Calculated properties

## low-density non-crystalline InGaZnO$_{4}$ (mass density 5.24 g/cm³), O atom (bonded to 2 In, 1 Ga and 1 Zn; 2.97 Å from the defect) at an O vacancy holding two H (charge +2; as one H on metal and a hydroxyl; the missing O was bonded to 2 In and 2 Zn; nearest metals In at 2.0 Å, In at 2.2 Å, Zn at 2.2 Å, Zn at 2.3 Å and Ga at 3.4 Å)
r²SCAN results
remark: not checked against measurements; a learned potential made the glass; without the cell's charged background, about 0.2 eV higher per unit of positive charge; with the core hole its sign may differ
initial-state contribution to the O 1s binding energy shift from the average over O atoms in the defect-free film: 0.12 eV
initial-state O 1s core-level shift (CLS) from the same atom's binding energy in the pristine structure: 0.16 eV